Simulation summary

| compound | case | theory | remark | ω_harm [cm^-1] |
|---|---|---|---|---|
| clean Al(111) surface | band of the symmetric Al-Mo stretch of Mo bonded to four Al and four Cl (mixed with the motion of the slab's own bonds; Al-Cl stretch of Cl bonded to Al and Mo; one mode per cell) at the reacting site before the step MoCl4* → MoCl3* + Cl* (earlier: MoCl5 dissociates at its bond to Cl), simulation cell of 1.1 nm² | rev-vdW-DF2 | such values missed their lab check in r2SCAN+rVV10 | 331 |